{"formula": "Ba2VO4", "sg": "I4/mmm", "case": "+1% biaxial strain in the (100) plane", "xc": "optB86b-vdW+U", "magnetic moment [μB per atom]": 0.1}
{"formula": "AlBP₂", "sg": "P-4m2, no. 115", "case": "under 12 GPa pressure", "xc": "PET-MAD-S 1.6 (machine-learned potential)", "remark": "without LO-TO splitting", "highest zone-center phonon [cm⁻¹]": 745}
{"formula": "RbScZnBr₄Cl₂", "sg": "C2, no. 5", "xc": "SevenNet-l3i5+D3(BJ) (machine-learned potential)", "volume [Å³ per atom]": 32}
{"formula": "BaSr₂Ga₄O₉", "sg": "R32, no. 155", "xc": "PBEsol", "formation energy [eV per atom]": -2.2}
{"formula": "rhombohedral BaTiO₃", "case": "-1.6% uniaxial deformation along [1-100]", "measured": "unstrained BaTiO3 (tetragonal, P4mm): smallest direct gap = 3.13 eV (single crystal, 298 K, from k^2 extrapolation, optical absorption edge)", "xc": "HSE06", "computed smallest direct gap [eV]": 4.040}
{"formula": "YSc₂S₃", "sg": "P-3m1, no. 164", "xc": "r2SCAN", "bulk modulus [GPa]": 103}
{"formula": "BaSrMg2SiGe", "sg": "Imm2", "xc": "LDA", "density of states within about 0.4 eV of the Fermi level [states/eV per atom]": 0.180}
{"formula": "BaZn₂GaSn", "sg": "I4mm, no. 107", "xc": "LDA", "volume [Å³ per atom]": 22}
{"formula": "ordered In₀.₂Al₀.₈N", "sg": "Imm2, no. 44", "xc": "rev-vdW-DF2", "remark": "doubtful: it includes the strain energy of another functional's geometry", "formation energy [eV per atom]": -1.2}
{"formula": "YMn2O6", "sg": "P-31m", "xc": "HSE06", "volume [Å³ per atom]": 11}
{"formula": "BaSrHfPtO6", "sg": "Cm", "xc": "WC", "remark": "doubtful: it includes the strain energy of another functional's geometry", "formation energy [eV per atom]": -2.5}
{"formula": "TiPt₃In₂", "sg": "P4/mmm, no. 123", "case": "in the unit cell of TiRh₃In₂", "xc": "PBEsol", "mean distance to the nearest neighbour [Å]": 2.701, "mean distance from the Pt site to its first shell of neighbours [Å]": 2.854}
{"formula": "GaAl₂B₂N₅", "sg": "Imm2, no. 44", "xc": "HSE06", "computed smallest direct gap [eV]": 4.264}
{"formula": "vacancy-ordered double perovskite Cs₂HfBr₆", "sg": "Fm-3m, no. 225", "xc": "LDA", "computed smallest direct gap [eV]": 3.094}
{"formula": "LaCoH₆", "sg": "R-3m, no. 166", "xc": "GAM", "volume [Å³ per atom]": 9}
{"formula": "Co₂NiCu₃Sn₆", "sg": "R-3, no. 148", "case": "under 4 GPa pressure", "xc": "r2SCAN", "volume [Å³ per atom]": 17}